Simulation summary

rev-vdW-DF2 gives the surface reaction CCHCHC(O)CCHCHC_ads → CCHCHCCCHCHC_ads + O_ads on single-crystal Pt(111) a C-O distance in the transition state (breaking bond) of 2.02 Å, a magnitude of the transition state's imaginary frequency (rigid slab) of 304 cm-1, a net Bader charge on the adsorbate in the transition state of -0.82 e and a zero-point correction to the forward barrier of -0.02 eV.
rev-vdW-DF2 predicts that the reaction CH3OH* → CH3* + OH* on Mo(110) precovered with 1.8 CH2CHCHCH2 per nm² (1.12 nm² cell) (remark: the layer has a lower arrangement that the search missed) has a C-O distance in the transition state (breaking bond) of 2.10 Å, a magnitude of the transition state's imaginary frequency (rigid slab) of 407 cm-1, a net Bader charge on the adsorbate in the transition state of -0.46 e and a zero-point correction to the forward barrier of -0.16 eV.